DFT results

(110)-oriented rock-salt SrO/BaO superlattice, repeated bilayers of 1 and 1 cation planes, free of stress, P4mm symmetry, pseudocubic axes chosen so that a ≤ b
functional: GGA-PBEsol
remark: the same calculation in r2SCAN+rVV10 missed its lab check; functionals disagree on how polar it is; the cell is polar, so this may be a frozen ferroelectric's response
soft TO mode frequency for E ∥ a: 92 cm⁻¹
soft-mode frequency along the b axis: 92 cm⁻¹
soft phonon frequency for polarization along c: 157 cm⁻¹
relative weight of the soft mode in the phonon part of the permittivity (E ∥ a): 0.55
b-axis soft-mode contribution normalized to the b-axis ionic dielectric constant: 0.55
soft-mode fraction of the ionic dielectric constant along c: 0.38

Al-substituted rutile TiO2 (8-f.u. supercell, 2 Al_Ti, 1 oxygen vacancy), coherent epitaxial (101) film on IrO2, most stable of the arrangements tested, P1 structure, in the ideal rutile frame
functional: LDA
remark: the same calculation in r2SCAN+rVV10 missed its lab check; r2SCAN+rVV10 missed a lab check of how strain shifts anatase's soft mode; undoped rutile TiO2 comes out much too soft
soft TO mode frequency for E ∥ a: 271 cm⁻¹
soft-mode frequency along the b axis: 271 cm⁻¹
soft phonon frequency for polarization along c: 124 cm⁻¹
relative weight of the soft mode in the phonon part of the permittivity (E ∥ a): 0.10
b-axis soft-mode contribution normalized to the b-axis ionic dielectric constant: 0.12
soft-mode fraction of the ionic dielectric constant along c: 0.14

perovskite CaHfO3, (001) film at -2% biaxial strain, space group P21/m, pseudocubic axes a ≤ b
functional: GGA-PBEsol
remark: the same calculation in r2SCAN+rVV10 missed its lab check; r2SCAN+rVV10 missed a lab check of how strain shifts anatase's soft mode
soft TO mode frequency for E ∥ a: 194 cm⁻¹
soft-mode frequency along the b axis: 80 cm⁻¹
soft phonon frequency for polarization along c: 109 cm⁻¹
relative weight of the soft mode in the phonon part of the permittivity (E ∥ a): 0.16
b-axis soft-mode contribution normalized to the b-axis ionic dielectric constant: 0.11
soft-mode fraction of the ionic dielectric constant along c: 0.17

(Ca, Ta) co-doped rutile TiO2 with 1 Ca and 2 Ta on Ti sites in 16 formula units, space group P1, lowest-energy configuration sampled, fully relaxed at zero pressure, a ≤ b in the parent rutile frame
functional: r²SCAN+rVV10
remark: this method missed its lab check; the rutile cell can't hold a distortion that may lower it; functionals disagree on how polar it is; the cell is polar, so this may be a frozen ferroelectric's response; undoped rutile TiO2 comes out much too soft
soft TO mode frequency for E ∥ a: 131 cm⁻¹
soft-mode frequency along the b axis: 131 cm⁻¹
soft phonon frequency for polarization along c: 70 cm⁻¹
relative weight of the soft mode in the phonon part of the permittivity (E ∥ a): 0.23
b-axis soft-mode contribution normalized to the b-axis ionic dielectric constant: 0.13
soft-mode fraction of the ionic dielectric constant along c: 0.10

perovskite-structured SrTiO3, (111) film clamped to the lattice of SrRuO3, space group C2/c, pseudocubic axes a ≤ b ≤ c
functional: LDA
remark: the same calculation in r2SCAN+rVV10 missed its lab check; functionals disagree on whether it's polar; its symmetry isn't settled; r2SCAN+rVV10 missed a lab check of how strain shifts anatase's soft mode; omits the quantum motion that keeps real SrTiO3 non-polar
soft TO mode frequency for E ∥ a: 17 cm⁻¹
soft-mode frequency along the b axis: 17 cm⁻¹
soft phonon frequency for polarization along c: 17 cm⁻¹
relative weight of the soft mode in the phonon part of the permittivity (E ∥ a): 0.78
b-axis soft-mode contribution normalized to the b-axis ionic dielectric constant: 0.88
soft-mode fraction of the ionic dielectric constant along c: 0.88

perovskite-structured LaAlO3, P-1 phase, (001) film, biaxial strain of 0%, a ≤ b in pseudocubic notation
functional: GGA-PBEsol
remark: the same calculation in r2SCAN+rVV10 missed its lab check; its symmetry isn't settled; r2SCAN+rVV10 missed a lab check of how strain shifts anatase's soft mode
soft TO mode frequency for E ∥ a: 174 cm⁻¹
soft-mode frequency along the b axis: 165 cm⁻¹
soft phonon frequency for polarization along c: 165 cm⁻¹
relative weight of the soft mode in the phonon part of the permittivity (E ∥ a): 0.72
b-axis soft-mode contribution normalized to the b-axis ionic dielectric constant: 0.42
soft-mode fraction of the ionic dielectric constant along c: 0.40

anatase TiO2, (100) film at +0.5% biaxial strain, space group Imma, the ideal anatase cell's axes
functional: r²SCAN+rVV10
remark: this method missed its lab check; r2SCAN+rVV10 missed a lab check of how strain shifts anatase's soft mode
soft TO mode frequency for E ∥ a: 249 cm⁻¹
soft-mode frequency along the b axis: 227 cm⁻¹
soft phonon frequency for polarization along c: 336 cm⁻¹
relative weight of the soft mode in the phonon part of the permittivity (E ∥ a): 0.80
b-axis soft-mode contribution normalized to the b-axis ionic dielectric constant: 0.85
soft-mode fraction of the ionic dielectric constant along c: 1

rutile TiO2 with 2 Y for Ti and 1 O vacancy in 8 formula units, lowest arrangement found, (110) film clamped to the lattice of IrO2, space group Cm, the ideal rutile cell's axes a ≤ b
functional: r²SCAN+rVV10
remark: this method missed its lab check; the rutile cell is partly reconstructed; functionals disagree on how polar it is; for one orientation of the dopants; the cell is polar, so this may be a frozen ferroelectric's response; r2SCAN+rVV10 missed a lab check of how strain shifts anatase's soft mode; undoped rutile TiO2 comes out much too soft
soft TO mode frequency for E ∥ a: 132 cm⁻¹
soft-mode frequency along the b axis: 121 cm⁻¹
soft phonon frequency for polarization along c: 51 cm⁻¹
relative weight of the soft mode in the phonon part of the permittivity (E ∥ a): 0.26
b-axis soft-mode contribution normalized to the b-axis ionic dielectric constant: 0.15
soft-mode fraction of the ionic dielectric constant along c: 0.62

Sr-site-substituted SrTiO3 in the perovskite structure (3 Ba per 4 f.u.), lowest arrangement found, (111) film clamped to the lattice of SrRuO3, space group Pm, pseudocubic axes a ≤ b ≤ c
functional: r²SCAN+rVV10
remark: this method missed its lab check; for one orientation of the dopants; the cell is polar, so this may be a frozen ferroelectric's response; r2SCAN+rVV10 missed a lab check of how strain shifts anatase's soft mode; omits the quantum motion that keeps real SrTiO3 non-polar
soft TO mode frequency for E ∥ a: 166 cm⁻¹
soft-mode frequency along the b axis: 165 cm⁻¹
soft phonon frequency for polarization along c: 165 cm⁻¹
relative weight of the soft mode in the phonon part of the permittivity (E ∥ a): 0.33
b-axis soft-mode contribution normalized to the b-axis ionic dielectric constant: 0.10
soft-mode fraction of the ionic dielectric constant along c: 0.10

(Y, Mo) co-doped rutile TiO2 with 2 Y and 1 Mo on Ti sites in 8 formula units, lowest-energy atomic arrangement found, Imm2 after optimization at zero stress, referred to ideal rutile axes a ≤ b
functional: GGA-PBEsol
remark: the same calculation in r2SCAN+rVV10 missed its lab check; the cell is polar, so this may be a frozen ferroelectric's response; undoped rutile TiO2 comes out much too soft
soft TO mode frequency for E ∥ a: 156 cm⁻¹
soft-mode frequency along the b axis: 156 cm⁻¹
soft phonon frequency for polarization along c: 68 cm⁻¹
relative weight of the soft mode in the phonon part of the permittivity (E ∥ a): 0.42
b-axis soft-mode contribution normalized to the b-axis ionic dielectric constant: 0.42
soft-mode fraction of the ionic dielectric constant along c: 0.24

Mg-substituted rutile TiO2 (8-f.u. supercell, 1 Mg_Ti, 1 oxygen vacancy), coherent epitaxial (101) film on MoO2, most stable of the arrangements tested, P1 structure, in the ideal rutile frame
functional: GGA-PBEsol
remark: the same calculation in r2SCAN+rVV10 missed its lab check; for one orientation of the dopants; the cell is polar, so this may be a frozen ferroelectric's response; r2SCAN+rVV10 missed a lab check of how strain shifts anatase's soft mode; undoped rutile TiO2 comes out much too soft
soft TO mode frequency for E ∥ a: 70 cm⁻¹
soft-mode frequency along the b axis: 90 cm⁻¹
soft phonon frequency for polarization along c: 70 cm⁻¹
relative weight of the soft mode in the phonon part of the permittivity (E ∥ a): 0.42
b-axis soft-mode contribution normalized to the b-axis ionic dielectric constant: 0.23
soft-mode fraction of the ionic dielectric constant along c: 0.38

Sc-substituted rutile TiO2 (8-f.u. supercell, 2 Sc_Ti, 1 oxygen vacancy), lowest arrangement found, (110) film clamped to the lattice of IrO2, space group Imm2, the ideal rutile cell's axes a ≤ b
functional: GGA-PBEsol
remark: the same calculation in r2SCAN+rVV10 missed its lab check; for one orientation of the dopants; r2SCAN+rVV10 missed a lab check of how strain shifts anatase's soft mode; undoped rutile TiO2 comes out much too soft
soft TO mode frequency for E ∥ a: 206 cm⁻¹
soft-mode frequency along the b axis: 206 cm⁻¹
soft phonon frequency for polarization along c: 88 cm⁻¹
relative weight of the soft mode in the phonon part of the permittivity (E ∥ a): 0.13
b-axis soft-mode contribution normalized to the b-axis ionic dielectric constant: 0.13
soft-mode fraction of the ionic dielectric constant along c: 0.33